Calculations on Bi₂GaIn₈(010) surface (Immm, orthorhombic) (8.0 Å thick film) with DFT (r2SCAN) yield a mean distance to the nearest neighbour of 3.010 Å, a distance between the film's outermost nuclei of 8.449 Å and a shortest distance between two atoms of 2.903 Å.
Calculations on substitutional P on the O site in powellite (MoCaO₄) (1/16 substitution) with hybrid DFT (HSE06) yield a substitution energy of 6.4 eV.
Calculations on AlFe₂Hf (Immm, orthorhombic) with DFT (r2SCAN) (remark: doubtful: the cells may be in different spin or electronic states, so their differences needn't come from the stated change) yield a density of states within about 0.4 eV of the Fermi level of 0.871 states/eV per atom, a spin polarisation near the Fermi level of -78.95 % and a largest spin moment on one atom of 0.624 μB.
Calculations on a neutral Br vacancy (next to 8 Br, 2 La, 1 Na and 1 Sr) in LaSrNaBr₆ (P3, trigonal) (periodic cell with 27 atoms) with DFT (r2SCAN) yield a computed gap between filled and empty levels of 0.225 eV.
Calculations on IrScY(010) surface (Pnma, orthorhombic) (12.7 Å thick film) with MS-B86bl yield a work function of 3.1 eV.
With DFT (r2SCAN), we obtain for substitutional Cd on the Al site (next to 2 As and 2 P) in ordered Ga₀.₅Al₀.₅P₀.₂₅As₀.₇₅ (Amm2, orthorhombic) (1/8 substitution) a substitution energy of 1.8 eV.
Calculations on a neutral W-on-Ta antisite (site 2 of 3) in W₃Ta₅ (P4/mmm, tetragonal) (32-atom cell, Ta-rich growth conditions) with r2SCAN+rVV10 yield a formation energy of 0.1 eV.
Calculations on Al₂NiMn (P4/mmm, tetragonal) with HISS yield a computed band gap of 0.0 eV.
With DFT (r2SCAN), we obtain for the (10-10) surface of Nb2Mn3Al (P63/mmc) (4.2 Å film) (remark: doubtful) a work function of 4.0 eV.
Calculations on In₃Hg₂Li₃SeS₇ (P1, triclinic) with TPSS (remark: doubtful: it includes the strain energy of another functional's geometry) yield an energy of mixing from Li3Hg2In3Se8 and Li3Hg2In3S8 in the P-4 structure of 4.838 meV/atom.
Calculations on MnCs₃F₇ (P4/mbm, tetragonal) with PBE0 yield a computed widest gap near the Fermi level of 5.081 eV, a computed gap between filled and empty levels of 5.081 eV and a largest spin moment on one atom of 2.658 μB.
With PBEsol+D3(BJ), we obtain for the (11-20) surface of Bi2Sb2Te3 (R-3m) (6.6 Å film) (remark: doubtful: it includes the strain energy of another functional's geometry) a surface energy of 0.7 J/m².